orthorhombic In₂Sc₄GaN₇ (space group Imm2) | SCAN | electron effective mass m*: 0.39 m₀
fluorite-type copper dialuminide | EAM (force field) (remark: without LO-TO splitting) | highest-frequency Γ mode without LO–TO splitting: 234 cm⁻¹
orthorhombic GaAl₂AsSb₂ (space group Imm2) | DFT-r2SCAN | cell parameter a: 4.255 Å | unit-cell parameter b: 12.74 Å | cell parameter along the c axis: 5.997 Å | ρ: 4.516 g/cm^3 | mean nearest-neighbour distance: 2.536 Å
rutile tin dioxide (space group P4₂/mnm) | GW (G0W0@PBE) | theoretical bandgap: 2.34 eV; vs expt.: band gap = 3.54 eV (tetragonal, 300 K)